compound; symmetry; system; theory; HSE06 refractive index at 532 nm (for photon energies below the direct gap); HSE06 birefringence at 532 nm (if below the direct band gap)
BiAlO3; Cm; wavelength: 532; HSE06 with independent particles, at 532 nm; 2.29; 0.186